{"formula": "Nb2AlZrC3", "sg": "Cm", "xc": "r2SCAN", "mean Zr–neighbor distance (5 nearest neighbors) [Å]": 2.316, "mean Al–neighbor distance (5 nearest neighbors) [Å]": 2.192}